Within PET-OMat-S+D3(BJ) (machine-learned potential), rhombohedral ordered AlP0.5As0.5 (space group R3m, No. 160) is found to have a formation energy from the elements of -0.5 eV per atom.
tetragonal ordered Ta0.5Nb0.5Ru (space group P4mm, No. 99) was studied in DFT-r2SCAN (remark: doubtful: the average over energy may be far from the value at the Fermi level itself, and can even change the other way), where its density of states within about 0.4 eV of the Fermi energy equals 0.760 states/eV per atom.